DFT results

layered perovskite Sr2MoO4 (I4/mmm, tetragonal), +2% uniaxial deformation along [001], cell otherwise fixed
functional: GGA-PBEsol
average DOS within approximately ±0.2 eV of the Fermi level: 0.332 states/eV per atom
elastic strain energy: 3.646 meV per atom
uniaxial stress (tension positive): 4.470 GPa

Sc4SnC2Se (P-6m2, hexagonal)
functional: rSCAN
average DOS within approximately ±0.2 eV of the Fermi level: 0.203 states/eV per atom